Computed values

[GFN1-xTB (tight binding)] rock-salt SiC: relative energy E_rel vs. the P63mc (form 1) polymorph = 828.0 meV/atom